{"formula": "Σ5 (210) CSL boundary in Cu with S-for-Cu substitution at the large-volume site", "xc": "DFT-r2SCAN", "segregation energy per defect [eV]": -1.26, "boundary energy [J/m²]": -0.406, "excess volume [Å]": 1.35, "specific resistance [fΩ m²]": 0.849}